First-principles data

Task: estimate the r²SCAN result for Hf2Cr3Re (space group P6_3/mmc, no. 194).
Answer: maximum magnetic moment on an individual atom 1.45 μB, magnetization 0.02 T, Fermi-level spin polarization magnitude 8 % and min(E_non-FM) − EFM -10.6 meV per magnetic atom

Task: estimate the r²SCAN result for KMn2AsS (space group Pnma, no. 62).
Answer: maximum magnetic moment on an individual atom 4.12 μB, magnetization 0.00 T and min(E_non-FM) − EFM -247 meV per magnetic atom

Q: What does r²SCAN+U give for Cu2CrO5 (space group I41/a)?
A: The maximum magnetic moment on an individual atom is 0.58 μB, the magnetization is 0.00 T and the min(E_non-FM) − EFM is -18 meV per magnetic atom.

Task: estimate the r²SCAN result for AcMoO3 (space group R-3c).
Answer: maximum magnetic moment on an individual atom 1.46 μB, magnetization 0.00 T and min(E_non-FM) − EFM -270 meV per magnetic atom

Q: What does r²SCAN+U give for NiFeO3 (space group P-1, no. 2)?
A: The maximum magnetic moment on an individual atom is 3.85 μB, the magnetization is 0.00 T and the min(E_non-FM) − EFM is -47 meV per magnetic atom.

Task: estimate the r²SCAN result for CsCoS2 (space group Immm, no. 71).
Answer: maximum magnetic moment on an individual atom 2.25 μB, magnetization 0.00 T and min(E_non-FM) − EFM -49 meV per magnetic atom

Task: estimate the r²SCAN result for Na2AcCmPo4 (space group P2/m, no. 10).
Answer: maximum magnetic moment on an individual atom 6.90 μB, magnetization 0.00 T and min(E_non-FM) − EFM -2 meV per magnetic atom

Task: estimate the r²SCAN+U result for Cr2VWO8 (space group Imm2).
Answer: maximum magnetic moment on an individual atom 2.40 μB, magnetization 0.66 T and min(E_non-FM) − EFM 6.8 meV per magnetic atom

Q: What does r²SCAN give for U3Os3Pt2Si (space group R3m, no. 160) (remark: the magnetic order is undecided)?
A: The maximum magnetic moment on an individual atom is 2.26 μB, the magnetization is 0.00 T, the Fermi-level spin polarization magnitude is 0.0 % and the min(E_non-FM) − EFM is -3 meV per magnetic atom.

Task: estimate the r²SCAN result for K2O3(ClO4) (space group Pmn21) (remark: the magnetic order is undecided).
Answer: maximum magnetic moment on an individual atom 0.30 μB, magnetization 0.07 T and min(E_non-FM) − EFM 0.0 meV per magnetic atom

Task: estimate the r²SCAN result for MgMnNi2Sb2 (space group I-42d, no. 122).
Answer: maximum magnetic moment on an individual atom 3.93 μB, magnetization 0.42 T, Fermi-level spin polarization magnitude 20 % and min(E_non-FM) − EFM 47 meV per magnetic atom

Q: What does r²SCAN+U give for La2MnFeO6 (space group P21/c)?
A: The maximum magnetic moment on an individual atom is 3.91 μB, the magnetization is 0.00 T and the min(E_non-FM) − EFM is -84.2 meV per magnetic atom.